First-principles data

Formula; Space group; Case; Functional; Remark; Lattice strain perpendicular to the (0001) planes [%]
Zn2HfSnO6; R3; biaxial ε_∥ = +2%, (0001) plane; PBEsol; doubtful; -1.862
Ge3Si3N8; P-6; biaxial ε_∥ = -0.75%, (0001) plane; PBEsol; -; 0.352
InGaO3; R-3; biaxial ε_∥ = -2%, (0001) plane; PBE; -; 1.691
Ge5Si; P-3m1; -1% biaxial strain in the (0001) plane; r2SCAN; -; 0.260
CsKBr2; P-3m1; +0.75% biaxial strain in the (0001) plane; PBEsol; -; -0.521
AuGaTe2; P3m1; biaxial ε_∥ = -1%, (0001) plane; LDA; -; 0.877
2H delafossite cuprous aluminate; -; biaxial ε_∥ = +2%, (0001) plane; PBEsol; doubtful; -0.670
TaNbCo6; P-6m2; biaxial ε_∥ = +2.4%, (0001) plane; PBEsol; -; -1.462